DFT results

Crystal & Case & Theory & Remark & Calculated energy gap change due to doping, between the band edges of host character [eV] \\
\hline
In-doped Si$_{3}$Ge (P-4m2, 0.521% of Si sites substituted, 1.9×10²⁰ cm⁻³) & ordered alloy, charge-neutral dopants repeated periodically, Si_2Ge_2-coordinated site, cell at the pristine-host r2SCAN lattice, site symmetry mm2 (C2v), spin-orbit omitted & TASK on r²SCAN geometries & the same calculation in HSE06 missed its lab check; another form is close in energy, and other methods may prefer it & -0.064 \\
Te-doped 2H-MoSe$_{2}$ (P63/mmc) with 1% of Se sites substituted (3.2×10²⁰ cm⁻³) & layered bulk, periodic dopants (q = 0), undoped r2SCAN+rVV10 cell, w/o SOC & TASK on r²SCAN+rVV10 geometries & the same calculation in HSE06 missed its lab check & -0.009 \\
2H-MoS2 (P63/mmc) with Br on 2.08% of the S sites (7.7×10²⁰ cm⁻³) & bulk layered crystal, periodic array of neutral dopants, at the undoped r2SCAN+rVV10 lattice, site symmetry 3m, no spin-orbit coupling & LAK on r²SCAN+rVV10 geometries & not checked against measurements; another form is close in energy, and other methods may prefer it & -0.048 \\
F-43m BAs host with carbon incorporated at 1.56% of the boron lattice positions (5.7×10²⁰ cm⁻³) & neutral dopants in a periodic supercell, undoped r2SCAN lattice parameters, without SOC & TASK on r²SCAN geometries & the same calculation in HSE06 missed its lab check; its carriers are neither clearly free nor bound & -0.058 \\
cubic BN (F-43m) with a 1.56% C fraction on the N sublattice (1.3×10²¹ cm⁻³) & periodic impurity array (q = 0), undoped r2SCAN latt. params., site sym. 3m, w/o SOC & LAK on r²SCAN geometries & not checked against measurements; another form is close in energy, and other methods may prefer it; other states lie between the host-like edges & -0.058 \\
niobium-doped rutile GeO$_{2}$ (P42/mnm), 6.25% Ge-site substitution, 2.2×10²¹ cm⁻³ & neutral dopants in a periodic supercell, undoped r2SCAN lattice parameters, without SOC & TASK on r²SCAN geometries & not checked against measurements; other states lie between the host-like edges & 0.333 \\
Sb-doped 2H-MoTe$_{2}$ (P63/mmc) with 1% of Te sites substituted (2.6×10²⁰ cm⁻³) & layered bulk, periodic dopants (q = 0), undoped r2SCAN+rVV10 cell, w/o SOC & r²SCAN on r²SCAN+rVV10 geometries & the same calculation in HSE06 missed its lab check & -0.024 \\
2H-MoS2 (P63/mmc) with Ta on 3.12% of the Mo sites (5.8×10²⁰ cm⁻³) & bulk layered crystal, periodic array of neutral dopants, at the undoped r2SCAN+rVV10 lattice, no spin-orbit coupling & HSE06 on r²SCAN+rVV10 geometries & this method missed its lab check & -0.089 \\